## F_i defect in amorphous In-Ga-Zn oxide, cation ratio In:Ga:Zn = 1:1:2, charge -1, as a fluoride ion, with F bonded to Ga at 2.05 Å, In at 2.15 Å
DFT-r2SCAN results
remark: a learned potential made the glass
highest harmonic LVM wavenumber of the defect in a rigid host: 379 1/cm
q_Bader of that F: -0.80 e

## clean TiN (100) facet, SiH2I2 adsorbed on a full inhibitor layer of aniline (bound by aniline → C6H6N* + ½ H2; 4.5 per nm²), less one molecule per cell,, 1.78 nm² cell, gas at 10 Pa
transition-state theory on r2SCAN+rVV10 results
remark: not checked against measurements; with estimated vibrations
lg θ_eq for molecular adsorption at 400 °C, with no reactions considered: -7.7

## InGaZnO4 (amorphous, quench rate = 270 K/ps), O atom (bonded to 2 In and 2 Zn; 3.07 Å from the defect) at interstitial H (charge -1; as a hydroxyl; nearest metals Zn at 2.2 Å, Zn at 2.3 Å, In at 2.5 Å, In at 2.6 Å and In at 2.7 Å)
HSE06 on r2SCAN geometries results
remark: such values missed their lab check; a learned potential made the glass; metals trap two of the electrons, and in HSE06 such forms are almost never as stable as charge +1; includes a lasting rearrangement of the glass
oxygen-17 quadrupolar coupling C_Q: -2.21 MHz

## an adatom of S on free-standing monolayer h-BN
rev-vdW-DF2 results
remark: not checked against measurements
formation enthalpy of the neutral defect relative to α-S: 2.19 eV